1. aqueous cleavage of the Si-O bond of SiF2-O in the ring SiF2O(SiH2O)4 (a cluster model of SiO2) by water, associative reaction in pure water with 3 more waters included explicitly: ωB97M-V/C-PCM//B3LYP-D4 (remark: this method missed its lab check) Gibbs free energy barrier at 25 °C (largest rise from the reactants or any preceding minimum) 51.2 kJ/mol, log10 of the pseudo-first-order Eyring rate constant per bond in s⁻¹ at 25 °C in pure water 3.8
2. the aqueous cleavage of the Si-O bond of Si(OH)-O at a corner of the cube Si8O12, whose other corners bear H (a cluster model of SiO2) by water, 3 further explicit waters, in pure water, an alternative to the lowest path found, associative path: ωB97M-V/C-PCM//B3LYP-D4 (remark: this method missed its lab check) Gibbs free energy barrier at 25 °C (largest rise from the reactants or any preceding minimum) 112.0 kJ/mol
3. the aqueous oxidation of the Si-Ge bond of Si(GeH3)(OH)2-GeH3 (a cluster model of SiGe) by ClO⁻, 3 further explicit waters, etchant at 1 mol/L, multistep oxidation: PBE0-D3(BJ)/SMD//B3LYP-D4 (remark: this method missed its lab check; ωB97M-V's barriers for Ge and SiGe are far above those from measured etch rates) Gibbs free energy barrier at 25 °C (largest rise from the reactants or any preceding minimum) 45.0 kJ/mol, base-10 logarithm of the per-bond Eyring rate in s⁻¹ at 25 °C and an etchant concentration of 1 mol L⁻¹ 4.9
4. aqueous cleavage of the Si-O bond of SiF3-OSO2OH (a cluster model of SiO2 in sulfuric acid) by HF2⁻, microsolvated by 3 extra waters, 1 mol/L etchant, associative route: LC-ωPBE-D3(BJ)/SMD//B3LYP-D4 (remark: this method missed its lab check) Gibbs free energy barrier at 25 °C (largest rise from the reactants or any preceding minimum) 21.2 kJ/mol, base-10 logarithm of the per-bond Eyring rate in s⁻¹ at 25 °C and an etchant concentration of 1 mol L⁻¹ 9.1
5. W–O bond cleavage in WO₂(OH)-OWO₂OH (a cluster model of WO₃) by HF₂⁻ in aqueous solution, 3 extra explicit H2O, [etchant] = 1 M, incoming ligand coordinates to the metal first: PBE0-D3(BJ)/SMD//B3LYP-D4 (remark: this method missed its lab check; rough, as its top isn't a saddle; the metal has fewer neighbors than in many solids, so may react far more easily than its film; the metal may hold too few waters; ωB97M-V's barriers on metals are below measured ones; forms with a further bridge, which can be much lower, were left out) Gibbs free energy barrier at 25 °C (largest rise from the reactants or any preceding minimum) 36.3 kJ/mol, base-10 logarithm of the per-bond Eyring rate in s⁻¹ at 25 °C and an etchant concentration of 1 mol L⁻¹ 6.4
6. H₃O⁺-promoted hydrolysis of the Si–N bond of the Si3N4 model cluster Si(NHSiH₃)(NH₂)₂-NH₂ in water, 3 additional explicit H₂O, etchant at 1 mol L⁻¹, alternative pathway (associative) rather than the lowest found: LC-ωPBE-D3(BJ)/SMD//B3LYP-D4 (remark: this method missed its lab check; ωB97M-V's Si-N barriers are far below those from measured etch rates) Gibbs free energy barrier at 25 °C (largest rise from the reactants or any preceding minimum) 37.3 kJ/mol
7. the aqueous cleavage of the Ga-As bond of Ga(OH)2(H2O)-AsH2 (a cluster model of GaAs) by acid hydrolysis with H3O⁺, 6 further explicit waters, etchant at 1 mol/L, hydrolysis: ωB97M-V/SMD//B3LYP-D4 (remark: this method missed its lab check; the metal has fewer neighbors than in many solids, so may react far more easily than its film; the metal may hold too few waters; ωB97M-V's barriers on metals are below measured ones) Gibbs free energy barrier at 25 °C (largest rise from the reactants or any preceding minimum) 81.1 kJ/mol, base-10 logarithm of the per-bond Eyring rate in s⁻¹ at 25 °C and an etchant concentration of 1 mol L⁻¹ -1.4
8. oxidation of the Ge–H bond in the SiGe cluster model Ge(GeH₃)₂(SiH₃)–H by HO₂⁻ in water, 3 extra explicit waters, c(etchant) = 1 mol/L, oxidation in one step: r²SCAN-D4/SMD//B3LYP-D4 (remark: this method missed its lab check; B3LYP-D4 and ωB97M-V disagree, so the saddle may be misplaced; ωB97M-V's barriers for Ge and SiGe are far above those from measured etch rates) Gibbs free energy barrier at 25 °C (largest rise from the reactants or any preceding minimum) 66.7 kJ/mol, base-10 logarithm of the per-bond Eyring rate in s⁻¹ at 25 °C and an etchant concentration of 1 mol L⁻¹ 1.1
9. attack of HF(aq) that breaks the Si–N bond of Si(NHSiH₃)(NH₂)₂-NH₂ (a cluster representing silicon nitride), 3 additional explicit H₂O, etchant at 1 mol L⁻¹, alternative pathway (associative) rather than the lowest found: PBE0-D3(BJ)/SMD//B3LYP-D4 (remark: this method missed its lab check; ωB97M-V's Si-N barriers are far below those from measured etch rates) Gibbs free energy barrier at 25 °C (largest rise from the reactants or any preceding minimum) 23.8 kJ/mol
10. aqueous cleavage of the Si-Si bond of SiH(OH)-SiH2 in the ring SiH(OH)(SiH2)4 (a cluster model of amorphous silicon) by F⁻, microsolvated by 3 extra waters, 1 mol/L etchant, associative route: LC-ωPBE-D3(BJ)/SMD//B3LYP-D4 (remark: this method missed its lab check) Gibbs free energy barrier at 25 °C (largest rise from the reactants or any preceding minimum) 61.7 kJ/mol, base-10 logarithm of the per-bond Eyring rate in s⁻¹ at 25 °C and an etchant concentration of 1 mol L⁻¹ 2.0
11. aqueous cleavage of the B-O bond of [B(OH)F2-OSiH3]⁻ (a cluster model of borosilicate glass) by acid hydrolysis with H3O⁺, plus 3 explicit H2O, etchant conc. 1 M, proceeding directly with no adduct on a path other than the lowest found: ωB97M-V/C-PCM//B3LYP-D4 (remark: this method missed its lab check) Gibbs free energy barrier at 25 °C (largest rise from the reactants or any preceding minimum) 59.6 kJ/mol
12. reaction of NH₂OH, via its O atom, with the Ta₂O₅ cluster model TaO(OH)₂-OTaO(OH)₂ that breaks the Ta–O bond in aqueous solution, with 3 more explicit water molecules and 1 mol dm⁻³ etchant, entering group attaches to the metal first, not the most favourable route found: ωB97M-V/SMD//B3LYP-D4 (remark: this method missed its lab check; the metal has fewer neighbors than in many solids, so may react far more easily than its film; the metal may hold too few waters; ωB97M-V's barriers on metals are below measured ones; forms with a further bridge, which can be much lower, were left out) Gibbs free energy barrier at 25 °C (largest rise from the reactants or any preceding minimum) 59.2 kJ/mol